Calculated properties

V$_2$CGe [P6$_3$/mmc], at 9 GPa
functional: DFT-LDA
N(E) within ~0.2 eV of E$_F$: 0.605 states/eV per atom

Li$_2$CuBi [F$\bar{4}$3m]
functional: DFT (PBEsol)
N(E) within ~0.2 eV of E$_F$: 0.041 states/eV per atom
isotropic shear modulus μ (Hill approximation): 27.97 GPa
E$_{VRH}$: 70.79 GPa
second-order elastic constant C$_{11}$: 66.14 GPa
second-order elastic constant C$_{12}$: 42.39 GPa
second-order elastic constant C$_{44}$: 49.04 GPa

YNi$_4$Si [Cmmm]
functional: r2SCAN meta-GGA
N(E) within ~0.2 eV of E$_F$: 0.585 states/eV per atom

Mg$_2$RuCd [Imm2], on the lattice of Mg2RuIn
functional: DFT (PBEsol)
N(E) within ~0.2 eV of E$_F$: 0.543 states/eV per atom
average Fermi velocity: 4.482 10⁵ m/s
Drude ħω_p (rms average over x, y and z): 4.404 eV
direction-averaged ρλ: 12.58 10⁻¹⁶ Ω m²